First-principles data

At the PBEsol, with HSE06's band energies level, wurtzite GeSi (#186) (carriers: holes, level: full, length: 16, thickness: 5, oxide: 1, gates: 2, supply: 0.7, off: -8) (remark: with a gap too narrow to bar tunnelling) shows a pMOS SS of 68 mV per decade and a p-MOSFET drain-induced barrier lowering of 43 mV/V.